Simulation summary

Ag5In3 in P3m1, neutral Ag vacancy (site 2 of 5), 32-atom cell
functional: HSE
electronic density of states near the Fermi level (within about 0.4 eV): 0.296 states/eV per atom

AgH3NBr in P21/m, Hg substituting for Ag, 1 in 8
functional: r²SCAN
net μ_spin per cell: 1 Bohr magnetons
maximum local spin moment: 0.232 Bohr magnetons

Sc3SeS2 in Immm, (001) surface, 5.6 Å film
functional: HSE
calculated band gap: 0.00 eV

YFBr2 in Immm, sheet, 1 layer
functional: r²SCAN
ionization energy: 7.78 eV

HfZrRuCo in F-43m
functional: DFT-LDA
remark: doubtful: it includes the strain energy of another functional's geometry
ΔH_f: -0.49 eV/atom

indium gallium telluride InGaTe3 in P1, No. 1
functional: DFT-LDA
calculated energy gap between occupied and unoccupied states: 0.121 eV

niobium vanadium sulfide Nb3VS12 in P1, No. 1
functional: vdW-DF2
remark: doubtful: it includes the strain energy of another functional's geometry
ΔH_f: -0.87 eV/atom

strontium arsenide Sr3As2 in Immm, No. 71, (010) surface plane, 8.9 Å thick film
functional: DFT-LDA
surface energy σ: 0.57 J m⁻²

Mg6PtAg2 in P-3m1
functional: GGA-PBEsol
lowest zone-center optical phonon frequency (negative if imaginary): 39.78 cm-1

magnesium sulfide MgS in P42/mnm, No. 136, (001) surface plane, 10.2 Å thick film
functional: HSE12
ionization energy: 7.00 eV

CdZn5SSe5 in Cm, No. 8
functional: HSE
calculated largest energy gap near the Fermi level: 2.234 eV
calculated energy gap between occupied and unoccupied states: 2.234 eV

VRu2Zn in Immm
functional: HSE
calculated band gap: 0.00 eV

intermetallic V11Ir in C2/m, No. 12, neutral Vac_V (site 1 of 5), in the vanadium-rich limit, using a cell of 24 atoms
functional: GGA-PBEsol
remark: doubtful: it relaxed to a cell whose proportions differ from the given one's by over 8%
defect formation enthalpy ΔH_f: 2.76 eV

UPt in R-3m, (11-20) surface, 5.7 Å film
functional: r²SCAN
magnetic moment per atom: 1.56 μ_B/atom

cotunnite PbCl2(001) slab in Pnma, No. 62, 5.0 Å thick film
functional: HSE
calculated min. direct gap: 3.564 eV
experiment: bulk PbCl2 (orthorhombic, Pnma): band gap = 4.86 eV (5 K, from n=1 and n=2 excitons, assumed hydrogenic, exciton series)

intermetallic Sr8Ag(100) slab in I4/mmm, No. 139, 20.5 Å thick film
functional: HSE
electronic density of states near the Fermi level (within about 0.2 eV): 1.032 states/eV per atom

lithium zirconium oxide Li2ZrO3 in Cmmm, No. 65, (100) surface plane, 4.2 Å thick film
functional: DFT-LDA
E_vac − E_CBM: 1.71 eV

α-WP2, neutral P_W, in the phosphorus-rich limit, using a cell of 36 atoms
functional: r²SCAN
defect formation enthalpy ΔH_f: 2.18 eV

Al4PAs2Sb in I-42m, No. 121
functional: MACE-MPA-0 (machine-learned potential)
lowest zone-center optical phonon frequency (negative if imaginary): 93.58 cm-1

Pb3Sn2S2Te3 in Cm, No. 8, In_Sn (next to 3 S and 3 Te), 1 of 6 replaced
functional: r²SCAN
remark: doubtful: it includes the strain energy of another functional's geometry
ΔE_sub: 0.07 eV

RbCdInI4Br2 in C2, No. 5
functional: HSE
ΔH_f: -1.04 eV/atom

intermetallic Sc5Co4Sn(110) slab in P4/mmm, No. 123, 6.5 Å thick film
functional: HSE12s
remark: doubtful
magnetic moment per atom: 0.25 μ_B/atom

intermetallic Fe7Ni3 in C2/m, No. 12
functional: r²SCAN
magnetic moment per atom: 2.10 μ_B/atom
experiment: Fe0.7Ni0.3 (alloy): saturation moment per atom = 2.272 μB (2 K, mean moment, mainly bcc with minor fcc before annealing)

Zr5TaGe4 in P4/m
functional: vdW-DF-C09
electronic density of states near the Fermi level (within about 0.4 eV): 0.636 states/eV per atom